DFT results

a (1 0 0)-oriented SnAlRu2 surface (space group Fm-3m) (AlSn-terminated, with 2 Ru beneath) was studied in r2SCAN, where its E_vac − EF equals 4.43 eV.